Task: estimate the vdW-DF3-opt1 result for a (10-11) slab of Ag5Al2 [R-3m] (thickness t = 10.0 Å).
Answer: calculated band gap 0.00 eV

Q: What does optPBE-vdW give for Mn5Ge [Cmmm] (remark: doubtful)?
A: The calculated band gap is 0.00 eV.

Task: estimate the HSE06 hybrid DFT result for the (11-20) surface of WMoCr [P3m1] (4.3 Å film).
Answer: calculated band gap 0.00 eV

Q: What does HSE06 hybrid DFT give for CuHg2GaTe2S2 [C2]?
A: The calculated band gap is 0.78 eV.

Task: estimate the HSE06 hybrid DFT result for Pt3Te2Se [R32].
Answer: calculated band gap 0.00 eV

Q: What does HSE06 hybrid DFT give for TaTi4Pt3 [Cmmm]?
A: The calculated band gap is 0.00 eV.

Task: estimate the DFT (PBEsol) result for GaAl2PSb2 [Imm2].
Answer: calculated band gap 0.41 eV

Q: What does HSE06 hybrid DFT give for a (11-20) slab of BaHfAs2 [R-3m] (thickness t = 8.0 Å)?
A: The calculated band gap is 0.78 eV.